DFT-PBEsol run on A15 Nb3Al (space group Pm-3n), In on the Al site (In_Al), 1 in 8 finished: D(E) averaged from about 0.4 eV below to about 0.4 eV above EF = 1.236 states/eV per atom
DFT-PBE run on Pt5Al3 (space group Pbam), Zn substituting for Al (next to 4 Al and 8 Pt), 1 in 12 finished: D(E) averaged from about 0.4 eV below to about 0.4 eV above EF = 0.244 states/eV per atom